First-principles data

formula; system; theory; remark; critical defect concentration for a 10% drop in κL at room temperature [cm⁻³]; critical defect concentration for a 50% drop in κL at room temperature [cm⁻³]
4H-SiC; Al dopant on a C site, 4H polytype, hexagonal (h) C site, charge +1, 2 unpaired electrons, no free-carrier scattering, averaged over directions; PBEsol (partly with r²SCAN force constants) + T-matrix and Boltzmann transport; "the same calculation in r2SCAN missed its lab check on dopants that give free carriers; the defect's scattering is probably a little low; leaves out scattering by the defect's spin or reorientation; from a small supercell, whose images affect the defect strongly; sensitive to a small gap between the defect's levels"; 1.3e+18; 3e+19